DFT results

W2O2I3Br5 (space group P1) | r²SCAN+rVV10 (remark: doubtful: the cell and its end members may not have kept one structure) | energy of mixing from WOBr4 and WOI4 in the I4 structure 4.795 meV/atom